orthorhombic perovskite strontium zirconium trioxide (100) surface [Pnma], 11.6-Å-thick slab by PW91 → VBM depth below vacuum 5.6 eV
tetradymite-type Bi$_2$Se$_2$Te, two-dimensional structure, 3-layer by PBEsol+D3(BJ) → VBM depth below vacuum 5.3 eV